Relaxed structures from a DFT study of Hf at the Σ13 (510)[001] symmetric tilt grain boundary in bcc Mo

They can include metastable forms and reference structures, such as a clean host or a free molecule. Learned potentials proposed many of the starting structures, and made any amorphous part.

A periodic cell (HfMo125), relaxed in r2SCAN with the first 18 atoms held:
126
Lattice="4.7262 8.0329 0 -4.7262 8.0329 0 0 0 26.3832" pbc="T T T"
Mo -3.151 6.823 0
Mo 0 6.823 0
Mo 3.151 6.823 0
Mo -3.151 9.971 0
Mo 0 9.97 0
Mo 3.151 9.97 0
Mo 0 3.778 1.269
Mo -1.575 11.81 1.269
Mo 1.575 11.81 1.269
Mo 0 0.577 1.606
Mo -1.575 8.61 1.606
Mo 1.575 8.61 1.606
Mo 0 0.577 24.777
Mo -1.575 8.61 24.777
Mo 1.575 8.61 24.777
Mo 0 3.778 25.114
Mo -1.575 11.81 25.114
Mo 1.575 11.81 25.114
Mo -1.576 5.63 2.187
Mo 1.575 5.63 2.187
Mo -0.001 13.663 2.187
Mo -3.152 10.491 2.969
Mo -0.001 10.492 2.972
Mo 3.15 10.492 2.972
Mo -3.151 7.407 3.447
Mo 0 7.407 3.445
Mo 3.15 7.408 3.445
Mo -0.002 4.346 4.163
Mo -1.576 12.38 4.163
Mo 1.574 12.379 4.161
Mo -0.002 1.221 4.728
Mo -1.577 9.254 4.728
Mo 1.574 9.255 4.731
Mo -1.577 6.18 5.318
Mo 1.574 6.18 5.32
Mo -0.002 14.213 5.318
Mo -1.578 3.084 5.982
Mo 1.573 3.083 5.972
Mo -0.003 11.117 5.981
Mo -3.154 8.032 6.582
Mo -0.003 8.03 6.581
Mo 3.148 8.031 6.581
Mo -0.004 4.949 7.191
Mo -1.578 12.982 7.191
Mo 1.572 12.982 7.19
Mo -0.005 1.846 7.827
Mo -1.58 9.879 7.826
Mo 1.571 9.883 7.846
Mo -1.579 6.804 8.431
Mo 1.572 6.808 8.441
Mo -0.004 14.836 8.431
Mo -1.579 3.686 9.015
Mo 1.571 3.687 8.989
Mo -0.005 11.719 9.014
Mo -3.155 8.648 9.724
Mo 0 8.652 9.711
Mo 3.143 8.653 9.712
Mo -3.157 5.561 10.209
Mo -0.009 5.584 10.208
Mo 3.148 5.585 10.208
Mo -0.029 2.425 10.907
Mo -1.563 10.458 10.903
Mo 1.567 10.427 10.982
Mo -1.552 7.434 11.55
Mo 1.574 7.458 11.587
Mo -0.025 15.466 11.551
Mo -1.592 4.239 11.932
Mo 1.564 4.252 11.897
Mo -0.011 12.27 11.931
Mo -3.149 6.118 13.192
Mo 0.005 6.077 13.192
Mo 3.15 6.076 13.193
Mo 0.009 9.232 13.192
Mo 3.143 9.229 13.191
Hf -3.15 9.367 13.192
Mo -1.562 4.239 14.454
Mo 1.589 4.253 14.489
Mo 0.019 12.273 14.454
Mo -1.544 7.434 14.833
Mo 1.584 7.457 14.797
Mo -0.017 15.466 14.834
Mo 1.587 10.427 15.401
Mo -0.01 2.425 15.48
Mo -1.544 10.459 15.477
Mo -3.142 5.56 16.176
Mo 0.005 5.584 16.176
Mo 3.163 5.584 16.176
Mo -3.144 8.647 16.66
Mo 0.011 8.652 16.672
Mo 3.154 8.652 16.672
Mo -1.567 3.686 17.37
Mo 1.583 3.687 17.396
Mo 0.006 11.718 17.37
Mo 1.582 6.81 17.944
Mo -1.569 6.806 17.953
Mo 0.006 14.838 17.953
Mo 1.581 9.883 18.537
Mo 0.005 1.847 18.557
Mo -1.57 9.88 18.556
Mo 0.005 4.949 19.192
Mo -1.569 12.983 19.192
Mo 1.581 12.982 19.193
Mo -3.146 8.032 19.802
Mo 0.005 8.031 19.803
Mo 3.156 8.031 19.803
Mo -1.569 3.084 20.403
Mo 1.581 3.083 20.412
Mo 0.005 11.117 20.403
Mo -1.57 6.179 21.066
Mo 1.581 6.18 21.064
Mo 0.005 14.212 21.066
Mo 0.004 1.22 21.655
Mo -1.571 9.253 21.655
Mo 1.58 9.254 21.652
Mo 0.003 4.347 22.22
Mo -1.571 12.38 22.22
Mo 1.579 12.38 22.222
Mo -3.148 7.409 22.937
Mo 0.003 7.409 22.938
Mo 3.154 7.409 22.939
Mo -3.148 10.492 23.414
Mo 0.003 10.492 23.411
Mo 3.153 10.493 23.412
Mo -1.575 5.631 24.198
Mo 1.577 5.63 24.197
Mo 0.001 13.663 24.197

A periodic cell (HfMo125), relaxed in r2SCAN with the first 18 atoms held:
126
Lattice="4.7262 8.0329 0 -4.7262 8.0329 0 0 0 26.3832" pbc="T T T"
Mo -3.151 6.823 0
Mo 0 6.823 0
Mo 3.151 6.823 0
Mo -3.151 9.971 0
Mo 0 9.97 0
Mo 3.151 9.97 0
Mo 0 3.778 1.269
Mo -1.575 11.81 1.269
Mo 1.575 11.81 1.269
Mo 0 0.577 1.606
Mo -1.575 8.61 1.606
Mo 1.575 8.61 1.606
Mo 0 0.577 24.777
Mo -1.575 8.61 24.777
Mo 1.575 8.61 24.777
Mo 0 3.778 25.114
Mo -1.575 11.81 25.114
Mo 1.575 11.81 25.114
Mo -1.576 5.631 2.191
Mo 1.575 5.631 2.191
Mo -0.001 13.665 2.186
Mo -3.152 10.494 2.974
Mo 0 10.495 2.974
Mo 3.151 10.495 2.974
Mo -3.151 7.411 3.45
Mo 0 7.411 3.453
Mo 3.15 7.411 3.45
Mo 0 4.35 4.166
Mo -1.577 12.382 4.168
Mo 1.576 12.383 4.168
Mo 0 1.23 4.737
Mo -1.576 9.261 4.734
Mo 1.575 9.261 4.735
Mo -1.575 6.187 5.329
Mo 1.574 6.187 5.33
Mo -0.001 14.221 5.321
Mo -1.577 3.09 5.981
Mo 1.574 3.09 5.981
Mo -0.002 11.125 5.984
Mo -3.152 8.037 6.584
Mo -0.001 8.041 6.591
Mo 3.149 8.037 6.584
Mo -0.001 4.956 7.195
Mo -1.579 12.986 7.195
Mo 1.577 12.986 7.195
Mo -1.576 9.893 7.849
Mo 1.572 9.893 7.849
Mo -0.003 1.862 7.865
Mo -1.576 6.828 8.449
Mo 1.573 6.829 8.449
Mo -0.002 14.845 8.435
Mo -1.587 3.709 9.009
Mo 1.582 3.708 9.008
Mo -0.002 11.728 9.008
Mo -3.133 8.64 9.711
Mo 3.13 8.64 9.71
Mo -0.002 8.666 9.733
Mo -3.159 5.582 10.203
Mo -0.002 5.579 10.222
Mo 3.154 5.583 10.203
Mo -1.578 10.449 10.986
Mo 1.569 10.449 10.986
Hf -0.004 2.4 11.114
Mo -1.573 7.479 11.595
Mo 1.575 7.48 11.596
Mo 0.001 15.47 11.584
Mo -1.672 4.347 11.95
Mo 1.658 4.349 11.948
Mo -0.007 12.28 11.907
Mo -3.156 6.083 13.199
Mo 0.003 6.107 13.197
Mo 3.161 6.08 13.199
Mo 0 9.26 13.184
Mo -3.107 9.182 13.298
Mo 3.108 9.18 13.3
Mo -1.543 4.238 14.469
Mo 1.564 4.238 14.47
Mo 0.011 12.267 14.453
Mo -1.567 7.447 14.809
Mo 1.581 7.446 14.81
Mo 0.006 15.461 14.827
Mo 0.008 2.368 15.394
Mo -1.567 10.428 15.403
Mo 1.584 10.428 15.402
Mo -3.145 5.556 16.172
Mo 0.006 5.561 16.179
Mo 3.157 5.556 16.172
Mo -3.145 8.642 16.664
Mo 0.005 8.646 16.659
Mo 3.155 8.642 16.664
Mo -1.569 3.677 17.368
Mo 1.58 3.677 17.368
Mo 0.006 11.707 17.369
Mo -1.571 6.799 17.942
Mo 1.58 6.798 17.942
Mo 0.004 14.83 17.944
Mo 0.004 1.841 18.528
Mo -1.572 9.875 18.533
Mo 1.58 9.875 18.533
Mo 0.004 4.938 19.189
Mo -1.571 12.972 19.187
Mo 1.58 12.972 19.187
Mo -3.147 8.023 19.796
Mo 0.004 8.024 19.795
Mo 3.154 8.023 19.796
Mo -1.572 3.077 20.399
Mo 1.58 3.077 20.399
Mo 0.004 11.11 20.4
Mo -1.571 6.174 21.059
Mo 1.58 6.175 21.06
Mo 0.004 14.206 21.06
Mo 0.004 1.216 21.646
Mo -1.572 9.249 21.648
Mo 1.579 9.249 21.648
Mo 0.003 4.341 22.217
Mo -1.573 12.375 22.216
Mo 1.579 12.375 22.216
Mo -3.148 7.406 22.934
Mo 0.003 7.406 22.934
Mo 3.153 7.406 22.934
Mo -3.148 10.49 23.409
Mo 0.002 10.489 23.409
Mo 3.153 10.49 23.409
Mo -1.575 5.629 24.195
Mo 1.577 5.629 24.194
Mo 0.001 13.661 24.193

A periodic cell (HfMo125), relaxed in r2SCAN with the first 18 atoms held:
126
Lattice="4.7262 8.0329 0 -4.7262 8.0329 0 0 0 26.3832" pbc="T T T"
Mo -3.151 6.823 0
Mo 0 6.823 0
Mo 3.151 6.823 0
Mo -3.151 9.971 0
Mo 0 9.97 0
Mo 3.151 9.97 0
Mo 0 3.778 1.269
Mo -1.575 11.81 1.269
Mo 1.575 11.81 1.269
Mo 0 0.577 1.606
Mo -1.575 8.61 1.606
Mo 1.575 8.61 1.606
Mo 0 0.577 24.777
Mo -1.575 8.61 24.777
Mo 1.575 8.61 24.777
Mo 0 3.778 25.114
Mo -1.575 11.81 25.114
Mo 1.575 11.81 25.114
Mo -1.575 5.63 2.19
Mo 1.575 5.629 2.193
Mo -0.001 13.663 2.19
Mo -3.151 10.492 2.971
Mo -0.002 10.492 2.978
Mo 3.151 10.492 2.977
Mo -3.151 7.41 3.447
Mo -0.001 7.409 3.451
Mo 3.151 7.409 3.451
Mo -0.001 4.347 4.17
Mo -1.577 12.38 4.17
Mo 1.574 12.382 4.165
Mo -0.001 1.222 4.732
Mo -1.577 9.255 4.733
Mo 1.574 9.258 4.741
Mo -1.577 6.178 5.321
Mo 1.573 6.183 5.331
Mo -0.002 14.211 5.321
Mo -1.578 3.083 5.992
Mo 1.573 3.085 5.98
Mo -0.003 11.116 5.992
Mo -3.153 8.027 6.589
Mo 0.002 8.034 6.589
Mo 3.144 8.034 6.589
Mo -0.004 4.961 7.199
Mo -1.577 12.994 7.199
Mo 1.573 12.972 7.197
Mo -0.027 1.873 7.832
Mo -1.556 9.905 7.833
Mo 1.572 9.882 7.862
Mo -1.556 6.782 8.429
Mo -0.026 14.815 8.429
Mo 1.572 6.811 8.453
Mo -1.582 3.682 9.026
Mo 1.571 3.694 9.02
Mo -0.002 11.715 9.027
Mo -0.001 8.655 9.745
Mo 3.144 8.655 9.746
Hf -3.155 8.665 9.766
Mo -3.157 5.564 10.214
Mo -0.003 5.566 10.22
Mo 3.142 5.567 10.22
Mo -0.044 2.433 11.047
Mo 1.568 10.431 11
Mo -1.547 10.466 11.046
Mo -1.539 7.424 11.625
Mo 1.575 7.455 11.591
Mo -0.036 15.456 11.625
Mo -1.601 4.255 11.938
Mo 1.563 4.267 11.936
Mo 0 12.286 11.938
Mo -3.149 6.1 13.212
Mo 0.005 6.098 13.203
Mo 3.15 6.098 13.204
Mo 0.003 9.245 13.212
Mo 3.147 9.245 13.212
Mo -3.151 9.252 13.188
Mo -1.561 4.25 14.47
Mo 1.589 4.24 14.47
Mo 0.014 12.283 14.47
Mo -1.568 7.452 14.82
Mo 1.583 7.455 14.81
Mo 0.008 15.485 14.819
Mo 0.01 2.399 15.394
Mo -1.564 10.432 15.395
Mo 1.586 10.433 15.397
Mo -3.143 5.569 16.181
Mo 0.008 5.569 16.176
Mo 3.159 5.569 16.176
Mo -3.145 8.652 16.657
Mo 0.006 8.653 16.659
Mo 3.157 8.653 16.659
Mo -1.569 3.683 17.372
Mo 1.582 3.683 17.372
Mo 0.007 11.716 17.372
Mo -1.569 6.808 17.943
Mo 1.581 6.807 17.94
Mo 0.005 14.841 17.943
Mo 0.005 1.849 18.529
Mo -1.57 9.882 18.529
Mo 1.581 9.882 18.53
Mo 0.005 4.946 19.188
Mo -1.571 12.979 19.188
Mo 1.58 12.979 19.189
Mo -3.146 8.03 19.795
Mo 0.005 8.03 19.795
Mo 3.156 8.03 19.795
Mo -1.57 3.082 20.4
Mo 1.581 3.082 20.4
Mo 0.005 11.115 20.4
Mo -1.57 6.179 21.06
Mo 1.58 6.179 21.059
Mo 0.005 14.212 21.059
Mo 0.004 1.221 21.646
Mo -1.572 9.254 21.646
Mo 1.579 9.254 21.647
Mo 0.004 4.345 22.216
Mo -1.572 12.378 22.216
Mo 1.579 12.379 22.217
Mo -3.148 7.409 22.933
Mo 0.003 7.409 22.933
Mo 3.153 7.409 22.933
Mo -3.148 10.492 23.41
Mo 0.002 10.492 23.409
Mo 3.153 10.492 23.409
Mo -1.574 5.63 24.194
Mo 1.576 5.63 24.193
Mo 0.001 13.663 24.194

A periodic cell (HfMo125), relaxed in r2SCAN with the first 18 atoms held:
126
Lattice="4.7262 8.0329 0 -4.7262 8.0329 0 0 0 26.3832" pbc="T T T"
Mo -3.151 6.823 0
Mo 0 6.823 0
Mo 3.151 6.823 0
Mo -3.151 9.971 0
Mo 0 9.97 0
Mo 3.151 9.97 0
Mo 0 3.778 1.269
Mo -1.575 11.81 1.269
Mo 1.575 11.81 1.269
Mo 0 0.577 1.606
Mo -1.575 8.61 1.606
Mo 1.575 8.61 1.606
Mo 0 0.577 24.777
Mo -1.575 8.61 24.777
Mo 1.575 8.61 24.777
Mo 0 3.778 25.114
Mo -1.575 11.81 25.114
Mo 1.575 11.81 25.114
Mo -1.577 5.631 2.186
Mo 1.575 5.631 2.187
Mo 0 13.664 2.186
Mo -3.152 10.493 2.97
Mo -0.001 10.493 2.973
Mo 3.151 10.494 2.973
Mo -3.151 7.409 3.448
Mo 0 7.409 3.446
Mo 3.15 7.409 3.446
Mo -0.002 4.348 4.162
Mo -1.577 12.38 4.162
Mo 1.574 12.381 4.165
Mo -0.002 1.225 4.735
Mo -1.576 9.258 4.736
Mo 1.574 9.257 4.727
Mo -1.577 6.183 5.32
Mo 1.574 6.186 5.319
Mo -0.002 14.215 5.32
Mo -1.578 3.089 5.983
Mo 1.573 3.093 5.978
Mo -0.004 11.122 5.983
Mo -3.154 8.036 6.587
Mo -0.002 8.032 6.574
Mo 3.148 8.033 6.574
Mo -0.002 4.948 7.186
Mo -1.579 12.981 7.185
Mo 1.573 12.987 7.195
Mo 1.572 9.889 7.829
Mo -0.002 1.854 7.856
Mo -1.581 9.887 7.856
Mo -1.583 6.811 8.437
Mo 1.572 6.805 8.44
Mo 0.001 14.844 8.437
Mo -1.575 3.71 9.014
Mo 1.572 3.684 9.013
Mo -0.008 11.743 9.013
Mo -3.155 8.654 9.731
Mo -0.035 8.683 9.67
Mo 3.178 8.684 9.669
Mo -3.156 5.572 10.217
Mo -0.025 5.559 10.195
Mo 3.165 5.559 10.195
Mo 1.567 10.464 10.943
Mo -0.002 2.396 10.997
Mo -1.589 10.429 10.996
Mo -1.578 7.442 11.584
Hf 1.574 7.538 11.614
Mo 0.001 15.476 11.584
Mo -1.583 4.225 11.937
Mo 1.566 4.276 11.911
Mo -0.017 12.26 11.934
Mo -3.149 6.095 13.191
Mo -0.03 6.056 13.225
Mo 3.184 6.056 13.226
Mo -3.151 9.247 13.171
Mo -0.04 9.294 13.342
Mo 3.19 9.293 13.344
Mo 1.587 4.244 14.455
Mo -1.575 4.273 14.483
Mo 0.027 12.304 14.48
Mo 1.583 7.439 14.826
Mo -1.573 7.456 14.813
Mo 0.012 15.488 14.813
Mo 0.007 2.407 15.396
Mo -1.563 10.441 15.397
Mo 1.585 10.439 15.416
Mo -3.144 5.58 16.187
Mo 0.01 5.567 16.192
Mo 3.156 5.566 16.192
Mo -3.145 8.657 16.659
Mo 0.006 8.652 16.667
Mo 3.157 8.652 16.668
Mo -1.569 3.687 17.381
Mo 1.581 3.684 17.374
Mo 0.006 11.72 17.38
Mo -1.569 6.81 17.948
Mo 1.58 6.808 17.949
Mo 0.004 14.843 17.948
Mo 0.004 1.85 18.534
Mo -1.57 9.883 18.535
Mo 1.58 9.882 18.539
Mo 0.005 4.947 19.196
Mo -1.571 12.979 19.196
Mo 1.58 12.98 19.196
Mo -3.146 8.033 19.798
Mo 0.005 8.031 19.801
Mo 3.155 8.031 19.801
Mo -1.57 3.083 20.405
Mo 1.58 3.084 20.405
Mo 0.005 11.116 20.405
Mo -1.571 6.18 21.064
Mo 1.58 6.18 21.064
Mo 0.005 14.213 21.064
Mo 0.004 1.222 21.65
Mo -1.572 9.255 21.65
Mo 1.579 9.254 21.651
Mo 0.003 4.346 22.22
Mo -1.572 12.379 22.219
Mo 1.579 12.379 22.22
Mo -3.148 7.409 22.936
Mo 0.003 7.409 22.936
Mo 3.153 7.409 22.936
Mo -3.148 10.492 23.412
Mo 0.002 10.491 23.411
Mo 3.154 10.492 23.412
Mo -1.574 5.63 24.197
Mo 1.577 5.629 24.196
Mo 0.001 13.663 24.196

A periodic cell (HfMo125), relaxed in r2SCAN with the first 18 atoms held:
126
Lattice="4.7262 8.0329 0 -4.7262 8.0329 0 0 0 26.3832" pbc="T T T"
Mo -3.151 6.823 0
Mo 0 6.823 0
Mo 3.151 6.823 0
Mo -3.151 9.971 0
Mo 0 9.97 0
Mo 3.151 9.97 0
Mo 0 3.778 1.269
Mo -1.575 11.81 1.269
Mo 1.575 11.81 1.269
Mo 0 0.577 1.606
Mo -1.575 8.61 1.606
Mo 1.575 8.61 1.606
Mo 0 0.577 24.777
Mo -1.575 8.61 24.777
Mo 1.575 8.61 24.777
Mo 0 3.778 25.114
Mo -1.575 11.81 25.114
Mo 1.575 11.81 25.114
Mo -1.577 5.631 2.191
Mo 1.575 5.631 2.192
Mo -0.001 13.664 2.192
Mo -3.152 10.492 2.974
Mo -0.001 10.493 2.975
Mo 3.149 10.492 2.974
Mo -0.001 7.409 3.446
Mo -3.151 7.41 3.454
Mo 3.149 7.41 3.454
Mo -0.002 4.35 4.162
Mo -1.578 12.381 4.166
Mo 1.574 12.381 4.166
Mo -0.002 1.229 4.732
Mo -1.577 9.259 4.741
Mo 1.573 9.259 4.741
Mo -1.577 6.182 5.321
Mo 1.571 6.182 5.321
Mo -0.003 14.217 5.331
Mo -1.579 3.085 5.98
Mo 1.571 3.085 5.98
Mo -0.004 11.122 5.989
Mo -3.155 8.034 6.598
Mo -0.004 8.033 6.581
Mo 3.147 8.034 6.598
Mo -0.004 4.946 7.189
Mo -1.576 12.986 7.194
Mo 1.568 12.986 7.194
Mo -0.005 1.844 7.856
Mo -1.582 9.899 7.861
Mo 1.571 9.899 7.861
Mo -1.608 6.836 8.415
Mo 1.597 6.836 8.416
Mo -0.005 14.843 8.454
Mo -1.608 3.66 9.006
Mo 1.595 3.66 9.006
Mo -0.007 11.731 9.018
Mo -3.162 8.655 9.739
Mo -0.007 8.667 9.735
Mo 3.15 8.655 9.74
Mo -3.163 5.566 10.222
Hf -0.008 5.578 10.222
Mo 3.147 5.567 10.222
Mo -0.012 2.401 10.994
Mo -1.583 10.434 10.993
Mo 1.558 10.433 10.992
Mo -1.601 7.484 11.622
Mo 1.596 7.483 11.622
Mo -0.002 15.488 11.594
Mo -0.017 12.281 11.929
Mo -1.62 4.202 11.976
Mo 1.583 4.204 11.977
Mo -3.152 6.091 13.203
Mo 0.002 6.098 13.208
Mo 3.156 6.09 13.203
Mo -3.144 9.234 13.209
Mo 3.144 9.232 13.212
Mo 0 9.259 13.222
Mo -1.557 4.254 14.485
Mo 1.594 4.253 14.486
Mo 0.018 12.281 14.465
Mo -1.567 7.445 14.82
Mo 1.584 7.446 14.82
Mo 0.008 15.481 14.808
Mo 0.014 2.393 15.399
Mo -1.559 10.426 15.397
Mo 1.588 10.427 15.396
Mo -3.142 5.567 16.18
Mo 0.011 5.569 16.188
Mo 3.163 5.568 16.18
Mo 0.008 8.649 16.66
Mo -3.143 8.65 16.656
Mo 3.159 8.65 16.655
Mo -1.566 3.683 17.374
Mo 1.583 3.683 17.374
Mo 0.009 11.713 17.371
Mo -1.569 6.806 17.945
Mo 1.584 6.806 17.945
Mo 0.007 14.839 17.943
Mo 0.007 1.848 18.531
Mo -1.569 9.88 18.53
Mo 1.582 9.88 18.53
Mo 0.006 4.944 19.192
Mo -1.569 12.976 19.19
Mo 1.582 12.976 19.19
Mo -3.145 8.029 19.796
Mo 0.006 8.029 19.797
Mo 3.157 8.029 19.795
Mo -1.569 3.08 20.401
Mo 1.582 3.08 20.401
Mo 0.006 11.114 20.4
Mo -1.57 6.178 21.061
Mo 1.582 6.178 21.06
Mo 0.006 14.211 21.061
Mo 0.005 1.22 21.648
Mo -1.57 9.253 21.647
Mo 1.581 9.253 21.647
Mo 0.004 4.345 22.218
Mo -1.571 12.377 22.217
Mo 1.58 12.377 22.217
Mo -3.148 7.408 22.934
Mo 0.003 7.408 22.934
Mo 3.154 7.408 22.933
Mo -3.148 10.491 23.41
Mo 0.003 10.491 23.41
Mo 3.154 10.491 23.41
Mo -1.574 5.63 24.195
Mo 1.577 5.63 24.195
Mo 0.002 13.662 24.194

A periodic cell (HfMo125), relaxed in r2SCAN with the first 18 atoms held:
126
Lattice="4.7262 8.0329 0 -4.7262 8.0329 0 0 0 26.3832" pbc="T T T"
Mo -3.151 6.823 0
Mo 0 6.823 0
Mo 3.151 6.823 0
Mo -3.151 9.971 0
Mo 0 9.97 0
Mo 3.151 9.97 0
Mo 0 3.778 1.269
Mo -1.575 11.81 1.269
Mo 1.575 11.81 1.269
Mo 0 0.577 1.606
Mo -1.575 8.61 1.606
Mo 1.575 8.61 1.606
Mo 0 0.577 24.777
Mo -1.575 8.61 24.777
Mo 1.575 8.61 24.777
Mo 0 3.778 25.114
Mo -1.575 11.81 25.114
Mo 1.575 11.81 25.114
Mo -1.575 5.627 2.193
Mo 1.575 5.628 2.188
Mo -0.001 13.659 2.193
Mo -3.151 10.487 2.976
Mo 0 10.484 2.972
Mo 3.15 10.484 2.972
Mo -3.151 7.4 3.443
Mo 0 7.399 3.451
Mo 3.15 7.399 3.451
Mo 0 4.334 4.167
Mo -1.577 12.367 4.167
Mo 1.575 12.367 4.167
Mo 0 1.207 4.732
Mo -1.577 9.24 4.732
Mo 1.574 9.241 4.736
Mo -1.575 6.164 5.331
Mo 1.574 6.162 5.32
Mo -0.003 14.197 5.33
Mo -1.578 3.065 5.981
Mo 1.572 3.071 5.993
Mo -0.003 11.098 5.98
Mo -3.153 8.015 6.581
Mo -0.001 8.009 6.591
Mo 3.147 8.009 6.59
Mo 0 4.925 7.196
Mo -1.58 12.958 7.196
Mo 1.573 12.962 7.199
Mo -0.003 1.821 7.832
Mo -1.579 9.854 7.833
Mo 1.572 9.863 7.849
Mo 1.572 6.772 8.439
Mo -1.575 6.777 8.453
Mo -0.008 14.811 8.453
Mo -1.583 3.666 9.002
Mo -0.001 11.698 9.001
Mo 1.571 3.663 9.053
Mo -3.155 8.613 9.712
Mo 0.002 8.63 9.72
Mo 3.141 8.631 9.72
Mo -3.156 5.541 10.215
Mo -0.014 5.548 10.219
Mo 3.154 5.549 10.218
Mo -0.057 2.316 10.909
Mo -1.533 10.35 10.911
Mo 1.567 10.394 10.983
Mo -1.586 7.436 11.585
Mo 1.575 7.412 11.571
Mo 0.009 15.47 11.586
Mo -1.6 4.22 11.91
Mo 0.001 12.255 11.908
Hf 1.562 4.067 12.086
Mo -3.148 6.081 13.194
Mo -0.014 6.141 13.21
Mo 3.169 6.139 13.209
Mo 0.001 9.283 13.212
Mo 3.152 9.282 13.213
Mo -3.149 9.202 13.282
Mo -1.525 4.277 14.445
Mo -0.02 12.309 14.445
Mo 1.589 4.381 14.617
Mo -1.57 7.468 14.807
Mo 1.584 7.52 14.801
Mo 0.011 15.499 14.808
Mo 0.021 2.42 15.378
Mo -1.573 10.454 15.378
Mo 1.587 10.485 15.391
Mo -3.143 5.595 16.172
Mo -0.009 5.624 16.205
Mo 3.176 5.624 16.205
Mo -3.144 8.688 16.662
Mo 0.005 8.691 16.651
Mo 3.16 8.69 16.652
Mo -1.567 3.712 17.364
Mo 1.582 3.716 17.403
Mo 0.006 11.744 17.365
Mo -1.573 6.839 17.947
Mo 0.009 14.871 17.947
Mo 1.581 6.849 17.951
Mo 0.006 1.876 18.527
Mo -1.571 9.909 18.527
Mo 1.581 9.909 18.529
Mo 0.003 4.971 19.197
Mo -1.569 13.003 19.197
Mo 1.581 13.001 19.189
Mo -3.146 8.052 19.799
Mo 0.005 8.056 19.799
Mo 3.156 8.055 19.799
Mo -1.57 3.104 20.4
Mo 1.581 3.101 20.408
Mo 0.006 11.136 20.4
Mo -1.571 6.197 21.063
Mo 1.581 6.2 21.06
Mo 0.006 14.23 21.063
Mo 0.004 1.236 21.647
Mo -1.57 9.27 21.646
Mo 1.58 9.27 21.648
Mo 0.003 4.359 22.219
Mo -1.571 12.392 22.219
Mo 1.579 12.391 22.216
Mo -3.148 7.418 22.932
Mo 0.002 7.418 22.935
Mo 3.154 7.418 22.935
Mo -3.148 10.499 23.41
Mo 0.003 10.5 23.41
Mo 3.153 10.5 23.41
Mo -1.575 5.633 24.196
Mo 1.577 5.634 24.195
Mo 0.002 13.666 24.196

A periodic cell (HfMo125), relaxed in r2SCAN with the first 18 atoms held:
126
Lattice="4.7262 8.0329 0 -4.7262 8.0329 0 0 0 26.3832" pbc="T T T"
Mo -3.151 6.823 0
Mo 0 6.823 0
Mo 3.151 6.823 0
Mo -3.151 9.971 0
Mo 0 9.97 0
Mo 3.151 9.97 0
Mo 0 3.778 1.269
Mo -1.575 11.81 1.269
Mo 1.575 11.81 1.269
Mo 0 0.577 1.606
Mo -1.575 8.61 1.606
Mo 1.575 8.61 1.606
Mo 0 0.577 24.777
Mo -1.575 8.61 24.777
Mo 1.575 8.61 24.777
Mo 0 3.778 25.114
Mo -1.575 11.81 25.114
Mo 1.575 11.81 25.114
Mo -1.576 5.63 2.19
Mo 1.576 5.63 2.191
Mo 0 13.663 2.191
Mo -3.151 10.492 2.975
Mo -0.001 10.492 2.975
Mo 3.151 10.492 2.975
Mo 0 7.408 3.45
Mo -3.151 7.409 3.451
Mo 3.151 7.409 3.451
Mo -0.001 4.345 4.166
Mo -1.576 12.379 4.166
Mo 1.574 12.379 4.166
Mo -0.001 1.222 4.734
Mo -1.576 9.256 4.736
Mo 1.575 9.256 4.736
Mo -1.577 6.18 5.325
Mo 1.574 6.18 5.325
Mo -0.001 14.213 5.326
Mo -1.578 3.083 5.987
Mo 1.573 3.083 5.987
Mo -0.002 11.115 5.985
Mo -3.152 8.032 6.592
Mo -0.002 8.03 6.585
Mo 3.149 8.031 6.592
Mo -0.002 4.949 7.194
Mo -1.578 12.979 7.194
Mo 1.575 12.979 7.194
Mo -0.003 1.854 7.849
Mo -1.578 9.881 7.854
Mo 1.572 9.882 7.853
Mo -1.577 6.803 8.439
Mo 1.571 6.804 8.438
Mo -0.003 14.841 8.446
Mo -1.578 3.685 9.016
Mo 1.571 3.685 9.016
Mo -0.003 11.72 9.014
Mo -0.003 8.649 9.715
Mo -3.155 8.655 9.734
Mo 3.149 8.656 9.734
Mo -3.159 5.569 10.206
Mo -0.005 5.557 10.207
Mo 3.151 5.57 10.205
Mo -0.006 2.393 10.996
Mo -1.576 10.443 10.978
Mo 1.563 10.444 10.976
Mo -1.614 7.48 11.536
Mo 1.614 7.481 11.536
Mo 0 15.486 11.585
Mo -1.62 4.219 11.925
Mo 1.602 4.219 11.922
Mo -0.01 12.286 11.921
Mo -3.157 6.096 13.192
Hf 0.002 6.111 13.192
Mo 3.161 6.097 13.192
Mo -3.152 9.252 13.191
Mo 0 9.277 13.189
Mo 3.151 9.253 13.191
Mo -1.6 4.219 14.463
Mo 1.621 4.22 14.46
Mo 0.012 12.285 14.463
Mo -1.607 7.481 14.848
Mo 1.62 7.481 14.847
Mo 0.007 15.486 14.799
Mo 0.009 2.393 15.386
Mo -1.561 10.443 15.405
Mo 1.579 10.443 15.407
Mo -3.149 5.57 16.179
Mo 0.007 5.557 16.177
Mo 3.162 5.569 16.178
Mo -3.146 8.655 16.649
Mo 0.005 8.648 16.668
Mo 3.158 8.654 16.65
Mo -1.569 3.685 17.369
Mo 1.58 3.685 17.368
Mo 0.006 11.721 17.37
Mo -1.569 6.805 17.946
Mo 1.579 6.805 17.945
Mo 0.005 14.843 17.938
Mo 0.004 1.855 18.534
Mo -1.571 9.882 18.53
Mo 1.579 9.883 18.53
Mo 0.004 4.949 19.189
Mo -1.572 12.979 19.189
Mo 1.581 12.979 19.19
Mo -3.146 8.032 19.791
Mo 0.004 8.03 19.798
Mo 3.155 8.032 19.791
Mo -1.571 3.082 20.398
Mo 1.58 3.082 20.398
Mo 0.004 11.116 20.4
Mo -1.571 6.179 21.059
Mo 1.579 6.179 21.058
Mo 0.004 14.213 21.058
Mo 0.004 1.221 21.648
Mo -1.572 9.255 21.647
Mo 1.58 9.254 21.647
Mo 0.003 4.346 22.217
Mo -1.572 12.379 22.217
Mo 1.579 12.379 22.217
Mo -3.148 7.41 22.933
Mo 0.003 7.409 22.934
Mo 3.153 7.41 22.933
Mo -3.149 10.492 23.408
Mo 0.002 10.492 23.409
Mo 3.154 10.492 23.409
Mo -1.574 5.63 24.193
Mo 1.577 5.63 24.193
Mo 0.001 13.663 24.193
